First-principles data

* shorted capacitor with a tetragonal BaTiO3 (001) ferroelectric layer (P4mm) on SrRuO3(001) with SrO termination and under Pd(001), 17 cation planes thick, ending in TiO2, cubic perovskite SrRuO3 and fcc Pd strained to fit the film, abrupt single-domain model, polarized away from the top interface, reached by spontaneous reversal from the opposite polarity, at the interface that the polarization points toward: r2SCAN+rVV10 (remark: not checked against measurements) area-normalised count of contacts from film titanium to electrode oxygen 6.4 per nm², minimum distance between Ti in the film and O in the electrode 1.82 Å, average Ti(film)–O(electrode) contact distance 1.82 Å, area-normalised count of contacts from film oxygen to electrode strontium 25.4 per nm², minimum distance between O in the film and Sr in the electrode 2.83 Å, average O(film)–Sr(electrode) contact distance 2.83 Å